Crystal & Space group & Case & Functional & Remark & Calculated VBM–CBM gap [eV] & observed \\
\hline
Ba$_{2}$ZrPtO$_{6}$ & Fm$\bar{3}$m & - & M05 & - & 4.71 & - \\
CsLuSe2 & P63/mmc & on the lattice of CsLuS2 & DFT-HSE06 & - & 2.40 & - \\
MoPtCu & P$\bar{6}$m2 & - & DFT-PBEsol & - & 0.00 & - \\
BaF2 & P63/mmc & - & TASK & - & 8.04 & BaF2 (phase not stated): band gap = 10.75 eV (4.2 K, direct, from n = 1, 2 exciton series extrapolation, exciton series in ε2) \\
CaPd$_{2}$AsP$_{3}$ & Imm2 & +1.2% isotropic strain within the (001) plane & BEEF-vdW & - & 0.00 & - \\
B$_{3}$NP$_{2}$ & Imm2 & ε_[001] = +2.4%, uniaxial & DD-RSH-CAM & - & 1.56 & - \\
trigonal Se & P3121 & at 4 GPa & HSE06+D3(BJ) & - & 0.97 & Se (hexagonal, P3121) at ambient pressure: band gap = 1.77 eV \\
MnHfBr$_{6}$ & R$\bar{3}$ & - & HISS & - & 4.33 & - \\
orthorhombic BaSi$_{2}$ & - & -1.6% isotropic strain within the (010) plane & GW (G0W0 from r²SCAN) & - & 1.35 & unstrained BaSi2 (Pnma): band gap = 1.3 eV \\
TiW$_{2}$NbC$_{4}$ & Pmm2 & - & DFT-PBEsol & - & 0.00 & - \\
SrIn2I4 & C2/m & - & TM & - & 2.28 & - \\
CrB-type YGe & - & +2.4% shear, axes [010] and [100] & DFT-HSE06 & - & 0.00 & unstrained YGe (Cmcm): band gap = 0 eV (metallic, no gap) \\
SmNi2P2 & Fmmm & +3% biaxial strain in the (001) plane & DFT-HSE06 & - & 0.00 & - \\
RbNaS & P4/nmm & using the CsNaS cell parameters & DFT-HSE06 & - & 3.02 & - \\
Au$_{4}$Cr & I4/m & - & PBEsol+SOC & not the ground state & 0.00 & - \\
CsRbCa2Sb2 & P4mm & on the lattice of CsRbCa2Bi2 & DFT-PBEsol & - & 1.45 & - \\
FePt & P4/nmm & - & TM & - & 0.00 & FePt (P4/mmm): band gap = 0 eV (metallic, no gap) \\
Y2TeSeH2 & P-6m2 & - & HISS & - & 2.65 & - \\
Sc$_{3}$Sb$_{2}$ & R$\bar{3}$m & - & r²SCAN+rVV10 & - & 0.00 & - \\
NaAlSiO$_{4}$ & I$\bar{4}$ & - & RS-DDH & - & 9.00 & - \\
Zr$_{5}$In$_{3}$ & Cmmm & using the Ti$_{5}$In$_{3}$ cell parameters & DFT-PBEsol & - & 0.00 & - \\
RbYIn2Br6 & R3 & on the lattice of RbYIn2Cl6 & HISS & - & 3.44 & - \\
NbVIr$_{2}$O$_{8}$ & Immm & - & SCAN & - & 0.00 & - \\
CaInCl$_{3}$ & Cmcm & - & evGW@r²SCAN & - & 5.95 & - \\
CsCl-type TiCo & - & +2% isotropic strain within the (110) plane & DFT-HSE06 & doubtful & 0.00 & unstrained TiCo (Pm-3m): band gap = 0 eV (a metal, no gap) \\
Ru7Rh & Fm-3m & - & OFR2 & - & 0.00 & - \\
La$_{2}$Lu$_{4}$CuAg & I4mm & - & DFT-HSE06 & - & 0.00 & - \\
AgTlSiSe$_{4}$ & I$\bar{4}$ & - & DFT-HSE06 & - & 1.57 & - \\
In2Al3P5 & Imm2 & on the lattice of In2Al3As5 & HISS & - & 2.50 & - \\
Al$_{2}$ZrO$_{5}$ & Cmcm & (001) in-plane biaxial strain of +1%, no out-of-plane cell relaxation & DFT-HSE06 & - & 6.43 & - \\
AlSb & P4$_{2}$/mnm & - & evGW@r²SCAN & - & 1.57 & AlSb (phase not stated): band gap = 1.6 eV (indirect, conduction minimum near X) \\
Pt$_{2}$Co$_{3}$ & R$\bar{3}$m & using the Pt$_{2}$Cu$_{3}$ cell parameters & PBEsol+DMFT & - & 0.00 & - \\